| Crystal | Space group | System | Theory | Remark | Result |
|---|---|---|---|---|---|
| Ca2Pt2In | C2/c | (010) surface, 8.5 Å film | HISS | - | density of states within about 0.2 eV of the Fermi level 0.347 states/eV per atom |
| orthorhombic YScGa(001) surface | No. 62 | 8.2 Å film | DFT (LDA) | - | density of states within about 0.2 eV of the Fermi level 1.374 states/eV per atom |
| rock-salt thulium arsenide | No. 225 | - | OFR2 | - | density of states within about 0.2 eV of the Fermi level 3.205 states/eV per atom; mean Fermi velocity 1.086 10⁵ m/s; spin polarisation near the Fermi level -85.86 %; largest spin moment on one atom 1.576 μB |
| Pt₄Au | - | (101)-oriented film, about 10 Å thick ({531} on the underlying cubic axes), with Ni for the outermost Pt | hybrid DFT (HSE06) | - | density of states within about 0.2 eV of the Fermi level 0.413 states/eV per atom; spin polarisation near the Fermi level -21.31 %; largest spin moment on one atom 1.485 μB |
| tetragonal Fe₃Pt₂Ni₅ | No. 123 | - | DFT (r2SCAN) | - | density of states within about 0.2 eV of the Fermi level 0.965 states/eV per atom; spin polarisation near the Fermi level -64.82 %; shear modulus (Hill average) 58.24 GPa; Young's modulus (Hill average) 159.8 GPa; elastic constant C11 292.3 GPa; elastic constant C12 131.8 GPa |
| orthorhombic Hf₂ZrCN₂(010) surface | No. 71 | 11.4 Å film | r2SCAN+SOC | - | density of states within about 0.2 eV of the Fermi level 0.272 states/eV per atom |
| tetragonal MgZrSn(100) surface | No. 129 | 10.2 Å film | DFT (PBEsol) | - | density of states within about 0.2 eV of the Fermi level 0.742 states/eV per atom |
| cubic ScCu₂Al | No. 225 | - | LDA (VWN) | - | density of states within about 0.2 eV of the Fermi level 0.403 states/eV per atom; mean Fermi velocity 5.591 10⁵ m/s |
| tetragonal MnCo₅Ga₂(100) surface | No. 139 | 10.0 Å film | GAM | - | density of states within about 0.2 eV of the Fermi level 0.852 states/eV per atom; spin polarisation near the Fermi level -53.54 %; largest spin moment on one atom 3.712 μB |
| monoclinic Zn₂SnAs₃(010) surface | No. 9 | 18.3 Å film | DFT (PBEsol) | - | density of states within about 0.2 eV of the Fermi level 0.430 states/eV per atom |
| orthorhombic ScNiGa₂(001) surface | No. 63 | 6.4 Å film | vdW-DF2 | - | density of states within about 0.2 eV of the Fermi level 0.890 states/eV per atom |
| orthorhombic Zr₂MoGe₆ | No. 21 | - | r2SCAN+SOC | - | density of states within about 0.2 eV of the Fermi level 0.264 states/eV per atom |
| BaSr₂Ga₂Si₂ | - | (010)-oriented film, about 12 Å thick (on the ordered crystal's own axes) | hybrid DFT (HSE06) | - | density of states within about 0.2 eV of the Fermi level 0.382 states/eV per atom |
| orthorhombic Cu₂GeSTe₂ | No. 44 | - | vdW-DF3-opt1 | - | density of states within about 0.2 eV of the Fermi level 0.275 states/eV per atom |
| ScHfIr2 | P4/mmm | (110) surface, 8.8 Å film | DFT (PBEsol) | doubtful | density of states within about 0.2 eV of the Fermi level 0.602 states/eV per atom |
| monoclinic ordered Hf₀.₅Ti₀.₅SSe | No. 12 | atomically thin sheet, 2 layers | DFT (LDA) | - | density of states within about 0.2 eV of the Fermi level 0.135 states/eV per atom |
| LaNiGa | P63/mmc | - | DFT (r2SCAN) | - | density of states within about 0.2 eV of the Fermi level 0.905 states/eV per atom |
| tetragonal MoRh₂Al(110) surface | No. 123 | 4.0 Å film | DFT (r2SCAN) | - | density of states within about 0.2 eV of the Fermi level 1.043 states/eV per atom |
| orthorhombic NbVSi(001) surface | No. 62 | 15.7 Å film | DFT (r2SCAN) | - | density of states within about 0.2 eV of the Fermi level 0.558 states/eV per atom |
| SrScIn | - | (100) film, about 7 Å thick (on the ordered crystal's own axes), with Al for the outermost In | optB88-vdW | - | density of states within about 0.2 eV of the Fermi level 1.023 states/eV per atom |
| Au3CuGa2 | Pmmn | (001) surface, 10.8 Å film | AM05 | - | density of states within about 0.2 eV of the Fermi level 0.292 states/eV per atom |
| cubic V₂MoFe(110) surface | No. 225 | 8.3 Å film | DFT (r2SCAN) | - | density of states within about 0.2 eV of the Fermi level 0.855 states/eV per atom |
| tetragonal HfTaC₂(110) surface | No. 129 | 4.5 Å film | hybrid DFT (HSE06) | - | density of states within about 0.2 eV of the Fermi level 0.236 states/eV per atom |
| IrSn₄ | - | (100)-oriented film, about 13 Å thick, with Pb for the outermost Sn | DFT (r2SCAN) | doubtful | density of states within about 0.2 eV of the Fermi level 0.527 states/eV per atom |